Calculated properties

crystal & symmetry & system & theory & electronic density of states near the Fermi level (within about 0.4 eV) [states/eV per atom] \\
\hline
delta-TaN & Fm$\bar{3}$m & - & PBEsol & 0.401 \\
Ta$_{3}$W$_{3}$C$_{5}$ & Cm & - & PBEsol & 0.392 \\
AlInB$_{2}$Sb$_{4}$ & P$\bar{4}$m2 & biaxially strained by -1% in the (110) plane & r2SCAN & 0.090 \\
Ta$_{3}$WSi$_{2}$ & C2 & - & optB88-vdW & 0.650 \\